| Crystal | Symmetry | System | Method | Remark | Result |
|---|---|---|---|---|---|
| Ir | Fm-3m | Sn randomly substituted for Ir, 2.9 per 100 lattice sites, atoms at rest, averaged over directions | PBEsol + Kubo-Greenwood | - | ρ0 12.6 micro-ohm cm; ρ_res/c (c = defect concentration) 4.4 μΩ cm per % of sites |
| ZrSi2 | Cmcm | randomly placed interstitial O atoms, 5.9 per 100 lattice sites, atoms at rest, averaged over directions | r2SCAN + Kubo-Greenwood on PBEsol geometries | not checked against measurements | ρ0 102 micro-ohm cm; ρ_res/c (c = defect concentration) 17 μΩ cm per % of sites |
| Cu | Fm-3m | Ru randomly substituted for Cu, 12.0 per 100 lattice sites, atoms at rest, averaged over directions | PBEsol + Kubo-Greenwood | - | ρ0 109 micro-ohm cm; ρ_res/c (c = defect concentration) 9.1 μΩ cm per % of sites |
| NiAl | Pm-3m | randomly placed Ga atoms on Al sites, 25.0 per 100 lattice sites, or 50% of the Al sites, atoms at rest, averaged over directions | LDA + Kubo-Greenwood on PBEsol geometries | may be somewhat high, as the method gives the perfect crystal a resistivity too | ρ0 1.7 micro-ohm cm; ρ_res/c (c = defect concentration) 0.068 μΩ cm per % of sites |
| TaC | Fm-3m | Mo randomly substituted for Ta, 12.0 per 100 lattice sites, or 24% of the Ta sites, atoms at rest, averaged over directions | PBEsol + Kubo-Greenwood | - | ρ0 68.0 micro-ohm cm; ρ_res/c (c = defect concentration) 5.7 μΩ cm per % of sites |
| amorphous Ru35Zr65 | - | melt-quenched, atoms at rest | LDA + Kubo-Greenwood on PBEsol geometries | the same calculation in r2SCAN missed its lab check on glasses; not fully relaxed; a learned potential made the glass | zero-temperature resistivity 137 micro-ohm cm |
| NiSi2 | Fm-3m | randomly placed Cu atoms on Si sites, 12.1 per 100 lattice sites, or 18% of the Si sites, atoms at rest, averaged over directions | LDA + Kubo-Greenwood on PBEsol geometries | over 15% unsure, as the sampled cells differ | ρ0 43.6 micro-ohm cm; ρ_res/c (c = defect concentration) 3.6 μΩ cm per % of sites |
| Mo | Im-3m | Ar randomly substituted for Mo, 6.0 per 100 lattice sites, atoms at rest, averaged over directions | PBEsol + Kubo-Greenwood | - | ρ0 48.6 micro-ohm cm; ρ_res/c (c = defect concentration) 8.1 μΩ cm per % of sites |
| Ru60Ta15C25 (amorphous) | - | melt-quenched, atoms at rest | PBEsol + Kubo-Greenwood | the same calculation in r2SCAN missed its lab check on glasses; some light atoms bonded to each other; a learned potential made the glass | zero-temperature resistivity 138 micro-ohm cm |
| Al2Cu | I4/mcm | Ga randomly substituted for Al, 6.2 per 100 lattice sites, or 9% of the Al sites, atoms at rest, averaged over directions | r2SCAN + Kubo-Greenwood on PBEsol geometries | the extrapolation to zero broadening is over 20% unsure; may be somewhat high, as the method gives the perfect crystal a resistivity too | ρ0 2.6 micro-ohm cm; ρ_res/c (c = defect concentration) 0.42 μΩ cm per % of sites |
| NiSi | Pnma | S randomly substituted for Si, 12.0 per 100 lattice sites, or 24% of the Si sites, atoms at rest, averaged over directions | LDA + Kubo-Greenwood on PBEsol geometries | - | ρ0 97.4 micro-ohm cm; ρ_res/c (c = defect concentration) 8.1 μΩ cm per % of sites |
| AlNi3 | Pm-3m | randomly distributed Ni vacancies, 2.9 per 100 lattice sites, or 4% of the Ni sites, begun with parallel moments, atoms at rest, averaged over directions, two spin channels in parallel | LDA + Kubo-Greenwood on PBEsol geometries | the extrapolation to zero broadening is over 20% unsure; may be somewhat high, as the method gives the perfect crystal a resistivity too; spin mixing could raise it; spin-orbit coupling, which is left out, would probably raise it; any ferromagnetism of this host is weak, and may not be real | ρ0 23.7 micro-ohm cm; ρ_res/c (c = defect concentration) 8.2 μΩ cm per % of sites |